Crystal, System, Method, Remark, Result
aqueous cleavage of the Si-N bond of Si(NH2)2F-NHSiH3 (a cluster model of silicon nitride) by HO2⁻ (keeping its O-O bond), "3 further explicit waters, etchant at 1 mol/L, associative path", r²SCAN-D4/SMD//B3LYP-D4, this method missed its lab check, "Gibbs energy of the reactant complex relative to the separated reactants (25 °C) 7.5 kJ/mol; Gibbs energy of the first transition state relative to the separated reactants (Si-O forms, 25 °C) 25.5 kJ/mol; Gibbs energy of the first intermediate relative to the separated reactants (adduct, 25 °C) -12.7 kJ/mol; Gibbs energy of the second intermediate relative to the separated reactants (adduct, 25 °C) 18.8 kJ/mol; Gibbs energy of the third transition state relative to the separated reactants (Si-N breaks, 25 °C) 30.3 kJ/mol; Gibbs energy of the product complex relative to the separated reactants (25 °C) -30.1 kJ/mol"
the aqueous cleavage of the Si-Si bond of Si(SiH3)(SnH3)(OH)-SiH3 (a cluster model of SiGeSn) by HF, "3 further explicit waters, etchant at 1 mol/L, associative path", ωB97M-V/C-PCM//B3LYP-D4, this method missed its lab check, "Gibbs energy of the reactant complex relative to the separated reactants (25 °C) 27.4 kJ/mol; Gibbs energy of the first transition state relative to the separated reactants (Si-F forms and 2 H transfers, 25 °C) 65.0 kJ/mol; Gibbs energy of the intermediate relative to the separated reactants (adduct, 25 °C) 52.3 kJ/mol; Gibbs energy of the product complex relative to the separated reactants (25 °C) -78.8 kJ/mol"
Ga–N bond cleavage in Ga(OH)2(H2O)-NHGa(OH)2(H2O) (a cluster model of GaN) by NH3 in aqueous solution, "3 further explicit waters, etchant at 1 mol/L, a path on which the metal first binds the new group", r²SCAN-D4/SMD//B3LYP-D4, "this method missed its lab check; includes the metal's uptake of water; the metal may hold too few waters; forms with a further bridge, which can be much lower, were left out", "Gibbs energy of the reactant complex relative to the separated reactants (25 °C) -27.8 kJ/mol; Gibbs energy of the first transition state relative to the separated reactants (Ga-N forms, 25 °C) 11.9 kJ/mol; Gibbs energy of the intermediate relative to the separated reactants (with the bond whole and a new group other than water on the metal, 25 °C) -19.6 kJ/mol; Gibbs energy of the second transition state relative to the separated reactants (Ga-N breaks, 25 °C) 28.4 kJ/mol; Gibbs energy of the product complex relative to the separated reactants (25 °C) -35.4 kJ/mol"
the aqueous cleavage of the Si-N bond of Si(NH2)3-NH2 (a cluster model of silicon nitride) by HF with HCl, "3 further explicit waters, etchant at 1 mol/L, its parts already together, associative path", ωB97M-V/C-PCM//B3LYP-D4, this method missed its lab check, "Gibbs energy of the reactant complex relative to the separated reactants (25 °C) -45.9 kJ/mol; Gibbs energy of the first transition state relative to the separated reactants (Si-F forms, 25 °C) -27.5 kJ/mol; Gibbs energy of the first intermediate relative to the separated reactants (adduct, 25 °C) -129.7 kJ/mol; Gibbs energy of the second intermediate relative to the separated reactants (adduct, 25 °C) -126.3 kJ/mol; Gibbs energy of the second transition state relative to the separated reactants (Si-N breaks, 25 °C) -89.9 kJ/mol; Gibbs energy of the product complex relative to the separated reactants (25 °C) -170.5 kJ/mol"